Simulation summary

When a 2D sheet of W<sub>2</sub>MoS<sub>6</sub> is calculated with PBEsol0, the VBM depth below vacuum is 6.6 eV.